DFT results

* Hg2Zn3S5 (No. 160), -3% [1-100] uniaxial strain, lateral dimensions fixed: HSE06 computed band gap 1.60 eV
* yttrium disulfide (YS2) (No. 12): HSE06 bulk modulus 75 GPa
* CuYS2 (No. 115): PBEsol hole mass (harmonic mean over directions) 1.464 m_e, median energy of the optical transitions 4.160 eV
* VCuAl (No. 129): WC density of states within about 0.2 eV of the Fermi level 0.554 states/eV per atom
* PbHgTe2 (No. 12): PBEsol volume 30.1 Å³ per atom
* wadsleyite (magnesium orthosilicate), +3.6% biaxial strain in (001), no Poisson relaxation: r2SCAN (remark: doubtful) hole mass (harmonic mean over directions) 2.215 m_e
* Zn2In2S2Se3 (No. 164): rev-vdW-DF2 formation energy -0.53 eV per atom
* FeSnPb (No. 46), ferromagnetic configuration: r2SCAN+rVV10 computed band gap 0.00 eV
* C4H3N3 (Pc), at 6 GPa: r2SCAN+D3(BJ) longest distance from C to its first shell of neighbours 1.395 Å, change in volume -20.17 %
* Cd3PtGa3Ge2 (No. 189), cell parameters taken from Mg3PtGa3Ge2: SCAN+rVV10 (remark: doubtful) density of states within about 0.2 eV of the Fermi level 0.334 states/eV per atom
* Sc2FeGa4Ge2 (I4/mmm): PBEsol elastic constant C33 185.0 GPa, elastic constant C44 39.11 GPa, Poisson's ratio (Hill average) 0.295, longitudinal speed of sound in a polycrystal 5.073 km/s, transverse speed of sound in a polycrystal 2.737 km/s, elastic Debye temperature 355.9 K
* La2AlInO6 (No. 148), cell parameters taken from La2ScAlO6: HSE06 onset of strong absorption (10 per μm) 6.745 eV, reflectance at 589 nm 10.98 %, refractive index at 589 nm 1.991, extinction coefficient at 589 nm 0.000, refractive index at 193 nm 2.537, extinction coefficient at 193 nm 0.009
* ScBiO3 (No. 9), -0.75% strain applied along the [001] axis: PBEsol longest distance from Bi to its first shell of neighbours 2.457 Å, mean transverse strain 0.232 %
* TiSnPtSe6 (No. 8): r2SCAN+rVV10 (remark: doubtful) hole mass (harmonic mean over directions) 0.517 m_e
* C4H11NO2S (No. 31), [100]–[001] shear strain: +1.12%: HSE06+D3 electron effective mass 1.02 electron masses
* BaLuCuTe3 (No. 63): rSCAN (remark: doubtful: it includes the strain energy of another functional's geometry) formation energy -1.40 eV per atom